Calculated properties

PET-OMat-S (machine-learned potential) predicts that VPd₂Zn (space group P4/mmm) has a formation energy of -0.4 eV per atom. MS2 gives Ti₂AlAg (space group P4/mmm) (remark: doubtful: it includes the strain energy of another functional's geometry) a formation energy of -0.2 eV per atom. PET-MAD-S 1.6 (machine-learned potential) predicts that HgCd₄Se₅ (space group R3m) has a formation energy of -0.7 eV per atom. LDA predicts that YInSe₃ (space group Pnma) has a formation energy of -1.2 eV per atom.